We ran rev-vdW-DF2 on loss of a C atom from CH3C* to the Mo(321) surface, leaving CH3* + C* (remark: not checked against measurements) and found that its reaction energy at infinite separation of the adsorbed species is -0.24 eV. We ran r²SCAN+rVV10 on the reaction MoCl5 → MoCl4* + Cl* at a full inhibitor layer of ethanol (bound by EtOH → C2H5O* + ½ H2; 5.7 per nm²), less one molecule per cell, on clean Ru(0001) surface (1.57 nm² periodic slab model) (remark: not checked against measurements; the inhibitors move aside, over an unknown barrier) and found that its reaction energy to the adsorbed products, relative to the separated reactants is -4.53 eV. We ran r²SCAN+rVV10//rev-vdW-DF2 on the elementary step CHCH2CCCHCHC* + O* → CHCHCCCHCHC* + OH* on Ir(211) (remark: not checked against measurements) and found that its reaction energy at infinite separation of the adsorbed species is -0.11 eV.